Computed values

Y2FeNiGe4(010) (#38), 6.1 Å film
functional: HSE06 hybrid DFT
remark: doubtful: it includes the strain energy of another functional's geometry
surface energy: 0.84 J m⁻²

Mn2CoZn (#99)
functional: DFT (PBEsol)
remark: doubtful
net magnetization: 0.35 μB/atom